Computed values

formula, symmetry, case, theory, remark, result
rhombohedral LaAlO3, R-3c, "In on Al's site, in the growth that favours it most, with chemical potentials relative to the elements of -0.02 eV for In and -4.11 eV for Al", r2SCAN with HSE06 band edges + a polaron self-interaction correction, not checked against measurements, charge-state +1 formation energy (E_F at the VB maximum) 0.90 eV
ordered Ga₀.₈₇₅Al₀.₁₂₅As, F4̄3m, "Pd replacing Al, ordered phase of the alloy, optimal growth conditions for incorporation, chemical potentials of -0.75 eV (Pd) and -1.11 eV (Al) relative to their elemental references", r2SCAN with HSE06 band edges, a lower state may be missing; not checked against measurements, charge-state -2 formation energy (E_F at the VB maximum) 3.95 eV; charge-state -3 formation energy (E_F at the VB maximum) 5.65 eV
ordered Mg₀.₁₂₅Zn₀.₈₇₅Se, F4̄3m, "Si in an interstitial position, chemically ordered alloy, growth conditions giving the lowest formation energy, Δμ(Si) = 0 eV with respect to elemental Si", r2SCAN with HSE06 band edges, a lower state may be missing; not checked against measurements, charge-state +2 formation energy (E_F at the VB maximum) 1.25 eV; charge-state +1 formation energy (E_F at the VB maximum) 2.69 eV; charge-state 0 formation energy (E_F at the VB maximum) 4.08 eV; charge-state -1 formation energy (E_F at the VB maximum) 6.49 eV; charge-state -2 formation energy (E_F at the VB maximum) 9.01 eV; energy of defect formation with the Fermi level at the gap centre 3.75 eV
cristobalite-like germanium diselenide, I4̄2d, "P in an interstitial position, at the chemical-potential limit giving the lowest formation energy, Δμ(P) = 0 eV (elemental reference)", r2SCAN+rVV10 with HSE06 band edges, a lower state may be missing; an unsure finite-size correction; not checked against measurements, charge-state +3 formation energy (E_F at the VB maximum) 0.73 eV